DFT results

r2SCAN run on ScPb2NbO6 (#25), -1.6% uniaxial strain along [010] finished: harmonic mean of the directional hole effective masses = 0.580 m0, strain energy = 1.920 meV atom⁻¹, uniaxial stress (tension positive) = -2.634 GPa
PBE run on MnFeO3 (R3c) finished: average volume per atom = 10.1 A^3/atom